Calculated properties

splitting of surface-bound SiH₂N(C(CH₃)(NCH(CH₃)₂))(CH(CH₃)₂) into surface-bound SiH₂ and N,N'-diisopropylacetamidinate fragments on the Si-terminated (111) face of NiSi₂, iPr-amd: N,N'-diisopropylacetamidinate | r²SCAN+rVV10//rev-vdW-DF2 (remark: the same calculation in rev-vdW-DF2 missed its lab check) | ETS − EIS, with the adsorbed reactant as initial state 0.84 eV
reaction Ru(dmbd)(CO)* → Ru(CO)* + dmbd* on Ru(10-15), dmbd: 2,3-dimethylbutadiene | r²SCAN+rVV10//rev-vdW-DF2 (remark: the same calculation in rev-vdW-DF2 missed its lab check; the saddle has no imaginary mode on a rigid slab; the barrier may be too low, as DFT didn't follow the whole path) | ETS − EIS, with the adsorbed reactant as initial state 0.44 eV
the reaction CH3C(C)CH3* → CH3C(C)CH2* + H* on Al-terminated Al3Ti(110) | RPBE//rev-vdW-DF2 | ETS − EIS, with the adsorbed reactant as initial state 1.23 eV
dissociation of adsorbed cyclo[C(O)CHCHCHCHCHCHCH] into cyclo[C(O)CCHCHCHCHCHCH]* and H* on Cu(111) | RPBE//rev-vdW-DF2 | ETS − EIS, with the adsorbed reactant as initial state 1.30 eV
the reaction MoF* → Mo* + F* on Mo(110) precovered with 10.7 F per nm², 1.12 nm² cell | rev-vdW-DF2 (remark: this method missed its lab check on clean surfaces' barriers; the layer rearranges into a higher form than its reference, and a lower one may exist; the layer has a lower arrangement that the search missed; the saddle has no imaginary mode on a rigid slab) | ETS − EIS, with the adsorbed reactant as initial state 0.48 eV | ETS − E(separately adsorbed products) 0.34 eV
Mo(NH₂)F₄* → Mo(HF)(NH)F₃* on the Mo/N-terminated β-Mo₂N(001) surface | RPBE//rev-vdW-DF2 | ETS − EIS, with the adsorbed reactant as initial state 1.52 eV
decomposition of surface-bound SiCl₃ to surface-bound SiCl₂ and chlorine adatom on W(110) | optB88-vdW//rev-vdW-DF2 (remark: the same calculation in rev-vdW-DF2 missed its lab check) | ETS − EIS, with the adsorbed reactant as initial state 0.10 eV
the reaction SiF3* → SiF2* + F* on Si-terminated C54-TiSi2(111) | optB88-vdW//rev-vdW-DF2 (remark: the same calculation in rev-vdW-DF2 missed its lab check; the top lies below the separated reactants or products) | ETS − EIS, with the adsorbed reactant as initial state 0.47 eV
splitting of Al(C₂H₅)F* into AlF* + C₂H₅* on the mixed aluminum/cobalt-terminated CoAl(110) surface | r²SCAN+rVV10//rev-vdW-DF2 (remark: the same calculation in rev-vdW-DF2 missed its lab check; the slab's lower magnetic state isn't used) | ETS − EIS, with the adsorbed reactant as initial state 0.10 eV
decomposition of surface-bound CH₂CCHCH to surface-bound CH₂CCHC and hydrogen adatom on Rh(111) | r²SCAN+rVV10//rev-vdW-DF2 (remark: the same calculation in rev-vdW-DF2 missed its lab check; the slab's lower magnetic state isn't used) | ETS − EIS, with the adsorbed reactant as initial state 0.50 eV
loss of one Cl atom from adsorbed AlClI₃ to the Al/Ir-terminated IrAl(110) surface, leaving AlI₃* and Cl* | r²SCAN+rVV10//rev-vdW-DF2 (remark: the same calculation in rev-vdW-DF2 missed its lab check; a bond is so stretched that an adsorbate may be little more than its pieces; the path may rise further; the barrier may be far too high, as the path may not begin at the reactant's lowest pose; only an estimate, as no saddle converged) | ETS − EIS, with the adsorbed reactant as initial state 1.54 eV
SiFI₂(ads) → SiFI(ads) + I(ads) on Si-terminated tetragonal WSi₂(112) | r²SCAN+rVV10//rev-vdW-DF2 (remark: the same calculation in rev-vdW-DF2 missed its lab check; the surface itself rearranges) | ETS − EIS, with the adsorbed reactant as initial state 0.02 eV
loss of one H atom from adsorbed CH₃N(CH₂)CH₂CHN(CH₃)CH₃ to the Co/Si-terminated CoSi(100) surface, leaving CH₃N(CH₂)CH₂CHN(CH₂)CH₃* and H* | optB88-vdW//rev-vdW-DF2 (remark: the same calculation in rev-vdW-DF2 missed its lab check) | ETS − EIS, with the adsorbed reactant as initial state 0.85 eV
Si₂H₆* → SiH₃SiH₂* + H* on Mo-precovered, Si-terminated tetragonal MoSi₂(112) (19.4 Mo/nm²), A = 1.24 nm² | RPBE//rev-vdW-DF2 (remark: the surface itself rearranges; the layer rearranges into a lower form than its reference; an adsorbed state may be short-lived; it may split as it lands; only an estimate, as no saddle converged) | ETS − EIS, with the adsorbed reactant as initial state 0.05 eV
cyclo[CCCH₂CHCCCHCH₂](ads) → CCHCH₂CCCH₂CHC(ads) on Ir(211) | r²SCAN+rVV10//rev-vdW-DF2 (remark: the same calculation in rev-vdW-DF2 missed its lab check) | ETS − EIS, with the adsorbed reactant as initial state 0.91 eV
CH₂CO(ads) → CH₂(ads) + CO(ads) on Co(0001) | RPBE//rev-vdW-DF2 (remark: the top lies below the separated reactants or products) | ETS − EIS, with the adsorbed reactant as initial state -0.13 eV | transition-state energy referenced to the vapor-phase reactant -0.50 eV
elementary step cyclo[CH(SiH)CHCHCHCH]* → cyclo[CH(Si)CHCHCHCH]* + H* on the Ni/Si-terminated NiSi(111) surface | optB88-vdW//rev-vdW-DF2 (remark: the same calculation in rev-vdW-DF2 missed its lab check; the saddle is mainly another motion than the bond's breaking) | ETS − EIS, with the adsorbed reactant as initial state 0.55 eV
the reaction Ti(CH3CH(CH3)OH)(CH3CH(CH3)O)3(NH2)* → Ti(CH3CH(CH3)O)3(NH2)* + CH3CH(CH3)OH* on N/Ti-terminated TiN(100) | rev-vdW-DF2 (remark: this method missed its lab check) | ETS − EIS, with the adsorbed reactant as initial state 0.67 eV
reaction Al(N(CH₃)₂)* → Al* + N(CH₃)₂* on Al/Sc-terminated Al₃Sc(111) | RPBE//rev-vdW-DF2 | ETS − EIS, with the adsorbed reactant as initial state 0.86 eV
Al(CH₃CH(CH₂)CH₃)Br₂* → Al(CH₃CH(CH₂)CH₃)Br* + Br* on the Al-terminated γ-TiAl(110) surface | RPBE//rev-vdW-DF2 | ETS − EIS, with the adsorbed reactant as initial state 0.09 eV | transition-state energy referenced to the vapor-phase reactant -0.73 eV
reaction TaCp(CO)* → Ta(CO)* + (Cp)* on Al-terminated Al3Ta(110) | r²SCAN+rVV10//rev-vdW-DF2 (remark: the same calculation in rev-vdW-DF2 missed its lab check; only an estimate, as no saddle converged) | ETS − EIS, with the adsorbed reactant as initial state 3.00 eV
the reaction SiH3F* → SiH3* + F* on Ru/Si-terminated CsCl-type RuSi(110) | r²SCAN+rVV10//rev-vdW-DF2 (remark: the same calculation in rev-vdW-DF2 missed its lab check; it probably has a faster way to split) | ETS − EIS, with the adsorbed reactant as initial state 1.15 eV | transition-state energy referenced to the vapor-phase reactant -0.77 eV